Calculated properties

## Al₂Cu₂Se₃Te (C2), under uniaxial strain of +1.6% in the [100] direction, other dimensions fixed
GGA-PBE results
mean nearest-neighbour (NN) spacing: 2.473 Å
shortest Al–X distance (X in the first shell): 2.452 Å
maximum distance from Al to its first-shell neighbors: 2.634 Å